Calculated properties

r²SCAN predicts that a-InGaZnO4 with interstitial O (site hosting a peroxide anion at net defect charge 0, cation–O distances 1.94 Å (Ga) and 2.21 Å (In) for one atom, 2.10 Å (In) and 2.17 Å (Zn) for the other) (remark: a learned potential made the glass; not checked against measurements, and a related check on crystals missed; the RPA puts such levels lower in energy; one site in one model) has a transition level below conduction band (0/-2) of 1.07 eV.